compound  system  theory  remark  reaction energy of filling the O vacancy (negative if favourable) (from ½F2, charge 0 when empty and +1 when filled, Fermi level at the conduction band minimum) [eV]  reaction energy of filling the O vacancy (negative if favourable) (from ½F2, charge +2 when empty and +1 when filled, Fermi level at the conduction band minimum) [eV]
F on O's site in amorphous InGaZnO4  mean over 4 sites with 3 In + 1 Zn around the replaced O  HSE06  a learned potential made the glass; not checked against measurements  -3.94  -4.88